Computed values

r2SCAN+rVV10 gives TlGeCl3 (P21/m, monoclinic) a Ge–Cl nearest-neighbor distance of 2.31 angstrom and a Tl–Cl nearest-neighbor distance of 3.25 angstrom. DFT (r2SCAN) gives AgCu3 (Cmmm, orthorhombic) a real part of the dielectric function at 633 nm of -10 and an imaginary part of the relative permittivity at 633 nm of 6.1. r2SCAN+rVV10 gives AsF5 (P63/mmc) an As–F nearest-neighbor distance of 1.68 angstrom. DFT (r2SCAN) gives Mg2Ir4AlSi3 (P-4m2) an atomic volume of 16 A^3/atom. DFT (r2SCAN) gives Rh5BaAs2 (Immm, orthorhombic) a density of electronic states at ε_F of 0.45 per eV per atom. r2SCAN+rVV10 gives BaSrBe2Cl8 (R-3) a V_zz(Ba) of -4.73 ×10²¹ V/m², an EFG asymmetry parameter η at the Ba site of 0.00, a magnitude of C_Q(Ba) of 27.0 MHz, a highest nuclear quadrupole resonance frequency of barium of 13.5 MHz, a V_zz(Sr) of -1.45 ×10²¹ V/m² and an EFG asymmetry parameter η at the Sr site of 0.00. DFT (r2SCAN) gives Ir2NbTa (P4/mmm, tetragonal) a C11 of 453 GPa, a C12 of 167 GPa, a C13 of 209 GPa, a C33 of 486 GPa, a C44 of 139 GPa and a C66 of 53.3 GPa. r2SCAN+U+rVV10 predicts that saltonseaite (MnNaK3Cl6) (R-3c, rhombohedral) has a K_0 of 23 GPa.